Calculated properties

layer of (001)-oriented m-HfO2 with an amorphous SiO2 underlayer, Hf atom (bonded to 6 O at 2.00 to 2.18 Å; 2.3 Å from the defect's centre; 1.1 Å into the monoclinic HfO2 from the interface) at an O vacancy (charge +2; 0.6 Å into the amorphous SiO2 from the interface) in a stack by PBEsol ΔSCF on HSE06 geometries (remark: atoms' shifts narrowly missed their lab check; one small model of the interface; atoms move off their sites; the frozen core made Hf's shifts 21% too large in test molecules) -> core-level Hf 4f binding-energy shift (relative to the mean line inside the monoclinic HfO2 without the defect) 1.02 eV, initial-state part of the Hf 4f shift (relative to the mean line inside the monoclinic HfO2 without the defect) 0.89 eV, final-state (screening) part of the Hf 4f shift (relative to the mean line inside the monoclinic HfO2 without the defect) 0.13 eV
orthorhombic Hf0.5Zr0.5O2(100) slab supported on non-crystalline SiO2, Hf atom (bonded to 6 O at 1.97 to 2.40 Å; 3.1 Å from the defect's centre; 1.3 Å into the orthorhombic Hf0.5Zr0.5O2 from the interface) at an O vacancy with added N (charge +5; 1.4 Å into the amorphous SiO2 from the interface) in a stack by r²SCAN ΔSCF on HSE06 geometries (remark: atoms' shifts narrowly missed their lab check; one small model of the interface; the alloy is an ordered stand-in; includes a wider rearrangement of the stack; atoms move off their sites; a final state kept from drawing electrons into an empty level; the frozen core made Hf's shifts 21% too large in test molecules) -> core-level Hf 4f binding-energy shift (relative to the same atom without the defect) 1.09 eV
HfO2/SiO2 gate stack on Si(001), Hf atom (bonded to 5 O at 1.98 to 2.25 Å; 2.0 Å from the defect's centre; 2.7 Å into the amorphous HfO2 from the SiO2/HfO2 interface nearest the channel's upper face) at an O vacancy (charge 0; 3.5 Å into the amorphous HfO2 from the SiO2/HfO2 interface nearest the channel's upper face) in a stack by PBEsol ΔSCF on HSE06 geometries (remark: atoms' shifts narrowly missed their lab check; one small model of the interface; without the defect, a final state kept from drawing electrons into an empty level; a final state kept from drawing electrons into an empty level; the frozen core made Hf's shifts 21% too large in test molecules) -> core-level Hf 4f binding-energy shift (relative to the same atom without the defect) -0.57 eV, initial-state part of the Hf 4f shift (relative to the same atom without the defect) -0.16 eV, final-state (screening) part of the Hf 4f shift (relative to the same atom without the defect) -0.41 eV
HfZrO4 in Pc, Sr on Hf's site, polar orthorhombic phase, Hf and Zr in alternate (001) planes, charge 0, atom: Hf with 8 O at 1.99 to 2.58 Å, 3.7 Å from the defect by PBEsol ΔSCF on r²SCAN geometries (remark: such values missed their lab check, which had only other elements; the frozen core may make Hf's shifts 10 to 20% too large) -> core-level Hf 4f binding-energy shift (relative to the perfect crystal) 0.11 eV
amorphous HfO2 on single-layer WS2, Hf atom (bonded to 5 O at 1.93 to 2.12 Å; 2.5 Å from the defect's centre; 2.0 Å into the amorphous HfO2 from the interface) at an O vacancy (charge +2; 2.1 Å into the amorphous HfO2 from the interface) in a stack by HSE06 ΔSCF on HSE06+D3(BJ) geometries (remark: atoms' shifts narrowly missed their lab check; one small model of the interface; includes a wider rearrangement of the stack; the frozen core made Hf's shifts 21% too large in test molecules) -> core-level Hf 4f binding-energy shift (relative to the mean line inside the amorphous HfO2 without the defect) 0.24 eV